r²SCAN run on hexagonal CoNiGe [#194] finished: largest site-resolved magnetic moment = 1.56 μ_B, magnetic polarization J = 0.00 T, Fermi-level spin polarization magnitude = 0.00 %, ferromagnetic stabilization energy relative to the lowest competing magnetic order = -69 meV per magnetic atom
r²SCAN run on GdCo [I41/amd] finished: largest site-resolved magnetic moment = 7.17 μ_B, magnetic polarization J = 0.00 T, Fermi-level spin polarization magnitude = 0.00 %, ferromagnetic stabilization energy relative to the lowest competing magnetic order = -112 meV per magnetic atom
r²SCAN run on Ti5FePd14 [P4/m] finished: largest site-resolved magnetic moment = 2.86 μ_B, magnetic polarization J = 0.05 T, Fermi-level spin polarization magnitude = 85 %, ferromagnetic stabilization energy relative to the lowest competing magnetic order = 7 meV per magnetic atom
r²SCAN run on tetragonal CoPdZn2 [#123] finished: largest site-resolved magnetic moment = 1.65 μ_B, magnetic polarization J = 0.34 T, Fermi-level spin polarization magnitude = 16 %, ferromagnetic stabilization energy relative to the lowest competing magnetic order = 31 meV per magnetic atom